DFT results

MACE-MPA-0 (machine-learned potential) gives Zn2ZrSb (I-4m2) a lowest zone-center optical phonon frequency (negative if imaginary) of 89.77 1/cm.